DFT-r2SCAN predicts that calcium titanate-type Al2MgO4(130) surface (top layer MgO, then 2 O) has a calculated E_gap at the surface of 4.54 eV.